Computed values

substitutional F on one S site with an adjacent S vacancy on the opposite side of free-standing monolayer 2H-WS$_{2}$ by hybrid DFT (HSE06) (remark: the same atoms are lower as another defect; not checked against measurements) -> association energy (neutral defects, positive = bound) 0.18 eV